Crystal & Space group & Functional & Theoretical density [g/cm3] & ΔE vs. competing phases [meV per atom] & Cohesive energy Ec [eV/atom] & N(EF) [per eV per atom] \\
\hline
YFe4Pd2 & P42/mnm & r2SCAN & 7.81 & 225 & 4.59 & 0.42 \\